We ran ωB97X-D3(BJ) on gaseous GeMe3(CF3)⁺ (doublet, cation of: trimethyl(trifluoromethyl)germane) and found that its zero-point energy is 3.373 eV.

When gaseous HfCl2(OMe)2 (name: dichlorodimethoxohafnium) is calculated with ωB97X-D3(BJ), the zero-point energy is 2.338 eV.

We ran ωB97X-D3(BJ) on gaseous HfMeCl⁺ (doublet, cation of: chloro(methyl)hafnium) and found that its zero-point energy is 0.947 eV and its highest harmonic wavenumber is 3125 cm-1.

We ran ωB97X-D3(BJ) on gaseous C2HCl3⁺ (doublet, cation of: trichloroethylene) and found that its zero-point energy is 0.692 eV, its lowest harmonic wavenumber is 153 cm-1 and its highest harmonic wavenumber is 3218 cm-1.

When gaseous NbS (name: niobium monosulfide) is calculated with ωB97X-D3(BJ), the zero-point energy is 0.036 eV and the harmonic wavenumber is 588 cm-1.

We ran ωB97X-D3(BJ) on gaseous NiCl (name: nickel monochloride) and found that its zero-point energy is 0.023 eV and its harmonic wavenumber is 366 cm-1.

When gaseous SeO2Br (name: bromodioxoselenium) is calculated with ωB97X-D3(BJ), the zero-point energy is 0.182 eV.

When gaseous WCl3 (name: tungsten trichloride) is calculated with ωB97X-D3(BJ), the zero-point energy is 0.095 eV.

When gaseous GeMe3(acac) (name: (acetylacetonato)trimethylgermane) is calculated with ωB97X-D3(BJ), the zero-point energy is 6.100 eV.

We ran ωB97X-D3(BJ) on gaseous GaMe3(CO)⁻ (doublet, anion of: carbonyltrimethylgallium) and found that its zero-point energy is 3.046 eV.

When gaseous Fe(C2Me2)(CO)3 (name: (2-butyne)tricarbonyliron) is calculated with ωB97X-D3(BJ), the zero-point energy is 3.067 eV.

When gaseous XeF2⁺ (doublet, cation of: xenon difluoride) is calculated with ωB97X-D3(BJ), the zero-point energy is 0.081 eV.